Computed values

1. conversion of surface-bound CH₃CH(CH₃)OH to surface-bound CH₃CH(CH₂)OH and one H adatom on Rh(111) with acac preadsorbed at an areal density of 1.9 nm⁻², 1.57 nm² cell, acac: acetylacetonate: harmonic transition-state theory on optB88-vdW//rev-vdW-DF2 (remark: the same calculation in rev-vdW-DF2 missed its lab check on clean surfaces' barriers; may be too fast, as any rise to the separated fragments isn't counted) log10 k_f(200 °C) in s⁻¹ 4.6, log10 k_f(300 °C) in s⁻¹ 6.0, log10 k_f(400 °C) in s⁻¹ 7.0
2. the reaction CHCO* → CHC* + O* on Ir(100): harmonic transition-state theory on r2SCAN+rVV10//rev-vdW-DF2 (remark: the same calculation in rev-vdW-DF2 missed its lab check on barriers) log10 k_f(200 °C) in s⁻¹ -3.8, log10 k_f(300 °C) in s⁻¹ -1.0, log10 k_f(400 °C) in s⁻¹ 1.0, common logarithm of the rate constant of the back reaction in s⁻¹ per site, at 300 °C and unit coverages -1.9
3. the reaction CH3CH2I* → C2H5* + I* on Ru(0001) precovered with 1.3 cod per nm², 1.59 nm² cell, cod: 1,5-cyclooctadiene: harmonic transition-state theory on rev-vdW-DF2 (remark: this method missed its lab check on clean surfaces' barriers; further bonds break past the saddle) log10 k_f(200 °C) in s⁻¹ 12.7, log10 k_f(300 °C) in s⁻¹ 12.7, log10 k_f(400 °C) in s⁻¹ 12.7, common logarithm of the rate constant of the back reaction in s⁻¹ per site, at 300 °C and unit coverages -0.9
4. decomposition of adsorbed Mo(N(CH₃)₂)4 to adsorbed Mo(CH₃NCH₂)(N(CH₃)₂)3 and adsorbed H on molybdenum (110) precovered with 14.3 aluminum atoms per square nanometer, lateral cell area: 1.75 nm²: harmonic transition-state theory on rev-vdW-DF2 (remark: this method missed its lab check on clean surfaces' barriers; the barrier may be too high, as the path starts above the reactants' lowest state; may be too fast, as any rise to the separated fragments isn't counted) log10 k_f(200 °C) in s⁻¹ 4.6, log10 k_f(300 °C) in s⁻¹ 6.0, log10 k_f(400 °C) in s⁻¹ 7.0, log10 of the reaction probability per incident gas molecule at 300 °C -3.2